{"compound": "trigonal Mg₂ZnO₃", "space_group": "P-3m1", "system": "-1.2% equibiaxial strain in (0001)", "method": "DFT (LDA)", "lattice constant a [Å]": 2.927, "lattice constant c [Å]": 7.271, "density [g/cm³]": 4.985, "mean distance to the nearest neighbour [Å]": 2.070, "shortest distance from Mg to its first shell of neighbours [Å]": 2.060, "longest distance from Mg to its first shell of neighbours [Å]": 2.076}
{"compound": "hexagonal WNbAlN₃", "space_group": "P-6", "method": "DFT-PBE", "lattice constant a [Å]": 5.063, "lattice constant c [Å]": 2.936, "density [g/cm³]": 8.809, "mean distance to the nearest neighbour [Å]": 1.952}